{"formula": "Rh3Pt4As4P10", "sg": "#14", "xc": "r²SCAN", "crystallographic density D_x [g/cm³]": 8.35, "energy above the convex hull of competing phases [meV per atom]": 51, "E_coh [eV per atom]": 4.68, "density of states at the Fermi level [per eV per atom]": 0.23}